We ran GGA-PBEsol on the (11$\bar{2}$0) 15R-zinc sulphide surface in R3m (5.7 Å film) and found that its calculated lowest direct bandgap is 2.654 eV. In experiments on bulk ZnS (β, F-43m), the band gap is 3.54 eV (300 K).